- otherwise H-covered Ge0.875Sn0.125(001)-2×1, strained to the lattice of Ge (−1.9%), reaction Si2H6(g) → SiH3* + SiH3* (dissociative adsorption) at the two atoms of one dimer (bare Ge and bare Ge), 2.56 nm² cell: HSE06-D3(BJ)//r²SCAN+rVV10 (remark: not checked against measurements; one random arrangement of the alloy) adsorption energy before reaction (negative if bound) -0.61 eV, reaction energy from separated reactants to product -2.21 eV
- ruthenocene on clean Nb(110), coverage 0.81 per nm², intact: r²SCAN+rVV10 (remark: this method missed its lab check; partly dissociated, with a bond stretched by over 18%) adsorption energy, defined as E(adsorbate/surface) − E(surface) − E(free adsorbate) -3.36 eV
- zinc-blende SiGe in F-43m, P on Ge's site next to a vacancy of Si, an ordered alloy, net spin 1 μB at charge 0 and 2 μB at charge -1: r2SCAN (remark: the spin is unsure; such energies were too low in their lab check) classical (Franck-Condon) emission energy for radiative electron capture at charge 0 0.38 eV, vertical electron photoionization energy of the defect in charge state -1 0.56 eV, vertical emission energy for recombination of a valence band hole with the defect in charge state -1 0.22 eV, E_opt (vertical), hole photoionization to the valence band from charge 0 0.39 eV
- cubic scandium trialuminide in Pm-3m, L12 structure, in shear on (110) along [001], other stresses relaxed: r2SCAN ρv² of the slowest elastic wave under 21% shear strain 9.0 GPa
- product complex of the gas-phase ligand exchange MoO2(acac)2 + SiH(CH3)3 → MoH(O)2(acac) + Si(CH3)3(OC(CH3)(CHC(CH3)(O))), singlet; acac: acetylacetonate: ωB97X-D3(BJ) entropy minus the summed entropies of the isolated reactants, all at 1 bar and 298 K -175.3 J/(mol K), overall charge on the first reactant's atoms by Hirshfeld (stockholder) partitioning -0.09 e
- reaction [VO(OH)3] + C4H6O6 ⇌ [VO(C4H4O6)(OH)(H2O)2] in aqueous solution, ligand, in any protonation state: L-tartrate: ωB97M-V/C-PCM//B3LYP-D4 with no outer waters (remark: not checked against measurements, and ωB97M-V/SMD's mean absolute error on binding constants is 9.3 log units) log10(Keq) at T = 25 °C -2.2
- a free-standing (211) film of 5 cation layers cut from antipolar orthorhombic (Pbca) HfO2, indexed on a 10.0 × 5.2 × 5.0 Å cell, with 4 × (O replaced by 2 F) on each face per 89 Å² cell: r²SCAN+rVV10 (remark: not checked against measurements) d_1,2 (cation layers numbered from the surface, mean of both surfaces) 2.932 Å, d_2,3 (cation layers numbered from the surface, mean of both surfaces) 2.931 Å
- amorphous In-Ga-Zn oxide (In:Ga:Zn = 2:3:1), Ga atom (bonded to 4 O; 2.90 Å from the defect) at an O vacancy with one H 2.9 Å away (charge -1; as H on metal; the missing O was bonded to 1 In and 2 Ga; the metals nearest to the vacant site are Ga at 1.4 Å, Ga at 1.6 Å, In at 2.2 Å, Ga at 2.8 Å and Ga at 3.5 Å): r2SCAN (remark: such values missed their lab check; a learned potential made the glass; metals trap two of the electrons, and in HSE06 such forms are almost never as stable as charge +1) C_Q(⁷¹Ga) -17.8 MHz, quadrupolar asymmetry parameter ηQ 0.77
- metathesis reaction ScH2Br + SiH4 → ScH3 + SiH3Br in the gas phase: ωB97X-D3(BJ) reaction entropy ΔSr (298 K, 1 bar) -0.7 J/(mol K), zero-point energy correction to the reaction enthalpy -5.2 kJ/mol
- HfS2 (P-3m1) with N replacing 1.04% of the S atoms, i.e. 3.1×10²⁰ N atoms per cm³, bulk layered crystal, periodic array of neutral dopants, at the undoped r2SCAN+rVV10 lattice, no spin-orbit coupling: TASK on r²SCAN+rVV10 geometries (remark: not checked against measurements) hole–dopant coupling strength (RMS matrix element × cell volume, Δk = 0.50 Å⁻¹, 0.02 eV from the VBM) 18 eV Å³
- bilayer of GaSe-type Ga2SSe (S-Ga-Ga-Se from the bottom) on GaSe midway between AbbA BaaB and AbbA CbbC stacking, sites lettered from the bottom, anions in capitals, strained to a common lattice: optB86b-vdW (remark: not checked against measurements) electrostatic potential difference (vacuum above minus vacuum below) 249.3 mV
- a 4-atom Ni cluster on TiN(111), with a full layer of F in the places of the next N: r²SCAN+rVV10 (remark: an idealized termination; this method missed its lab check; reactions weren't searched for, so a lower one may exist) energy of a surface-bond-breaking form relative to the ground-state intact form -1.98 eV
- cubic trimolybdenum silicide in Pm-3n, Ca diffusing by the vacancy mechanism, on Mo's site, paired with a vacancy of Mo: PBEsol on r²SCAN geometries (remark: not checked against measurements) binding energy of the solute–vacancy pair (positive values mean binding) 1.52 eV
- atomic I adsorbed on Ni/Si-terminated NiSi(111) precovered with 1.9 acac per nm², 1.54 nm² cell, acac: acetylacetonate: rev-vdW-DF2 (remark: this method missed its lab check on clean surfaces; the clean surface's cell may differ in width) change in E_ads with respect to the pristine surface (positive = less strongly bound) 0.01 eV
- β-Si3N4(0001) with 6.0 NH2/nm² and 6.0 NH/nm², band of the antisymmetric N-H stretch of weakly hydrogen-bonded NH2 bonded to Hf and Si (one mode per cell) at the reacting site after the step N-H* + HfCl4 → N-HfCl3* + HCl, 1.5 nm² cell: PBEsol (remark: such values missed their lab check in r2SCAN+rVV10; the product may have lower forms) harmonic frequency 3452 cm⁻¹
- WSe2 in the monolayer limit, one impact of a neutral 5 eV O atom, incident along the normal, on a line that passes 0.51 Å from Se at the top and 1.48 Å from W 1.7 Å below the top, slab at 0 K, at the moment of the greatest force on the projectile: r²SCAN+rVV10 on r²SCAN geometries (remark: not checked against measurements; one trajectory, not a mean) potential energy with respect to the substrate at rest and the projectile at infinite separation 3.57 eV